First-principles data

At the DFT-r2SCAN level, the (Sc_Zr–Sc_Zr) defect complex in monoclinic zirconium(IV) oxide (charge state 0) (remark: such values missed their lab check) shows an initial-state O 1s core-level shift ΔEB with respect to the perfect crystal for the atom at 4.1 Å from the defect centre of -0.18 eV, an initial-state O 1s core-level shift ΔEB with respect to the perfect crystal for the atom at 4.6 Å from the defect centre of 0.18 eV and an initial-state O 1s core-level shift ΔEB with respect to the perfect crystal for the atom at 4.9 Å from the defect centre of 0.25 eV.
At the HSE06 on r2SCAN geometries level, an O atom (bonded to 1 In and 2 Zn; to 1 In and 3 Zn without the defect; 3.51 Å from the defect) at an O vacancy (charge 0; the missing O was bonded to 4 Zn; nearest metals Zn at 1.2 Å, Zn at 1.5 Å, Zn at 2.6 Å, Zn at 3.0 Å and Zn at 3.0 Å) in a-In-Zn-O (cation ratio In:Zn = 1:3) (remark: such values missed their lab check; a learned potential made the glass; it may ionize in a larger cell; includes a lasting rearrangement of the glass; the sign means little, as η is near 1) shows a ¹⁷O quadrupole coupling C_Q (eQV_zz/h) of -4.03 MHz.
At the r2SCAN with half a core hole level, an O atom (neighbours Ga at 1.84 Å (which has 4 O), In at 2.10 Å (5 O), In at 2.18 Å (6 O)) in amorphous oxide with a metal composition of In:Ga:Zn = 2:3:1 (quenched structure 8, no defects, broadening of 1 eV, energy axis shifted so the ZnO peak matches experiment) (remark: not checked against measurements; a learned potential made the glass) shows an O K-edge XAS peak cross-section (1st of 4 peaks) of 1.26 Mb, a σ_peak (O K-edge, 2nd of 4 peaks) of 0.78 Mb, an O K-edge XAS peak height (absolute cross section, 3rd of 4 peaks) of 0.90 Mb and an O K-edge XAS peak cross-section (peak 4 of 4) of 0.52 Mb.
According to r2SCAN-D4/SMD//B3LYP-D4, Si–N scission by H2O (aq, H3PO4-assisted) at corner SiH-NH of cage Si4(NH)6 (Si3N4 cluster model, H at other corners) (3 additional explicit water molecules, 1 M etchant, associative mechanism) (remark: this method missed its lab check; rough, as its top isn't a saddle; ωB97M-V's Si-N barriers are far below those from measured etch rates) has a Gibbs free energy of activation ΔG‡ at 25 °C for the greatest climb from the reactants or any previously reached minimum of 10.9 kJ/mol and a log10 of the pseudo-first-order Eyring rate constant per bond in s⁻¹ at 25 °C and 1 mol/L etchant of 10.9.